{"formula": "NiTi2Te5", "sg": "#12", "xc": "r2SCAN+rVV10", "remark": "the magnetic order is undecided", "total magnetic moment per atom [μB/atom]": 0.02}
{"formula": "LuNiO3", "sg": "Pnma", "case": "double counting: following, bands: pbesol, kelvin: 600", "xc": "PBEsol+DMFT at 600 K", "fraction of states at the poorer edge of the gap from a single magnetic species in dynamical mean-field theory [%]": 0.00}